DFT results

Crystal  Symmetry  Functional  Net moment [μB per atom]
KTlU<sub>2</sub>O<sub>6</sub>  Fm-3m  r²SCAN  0.00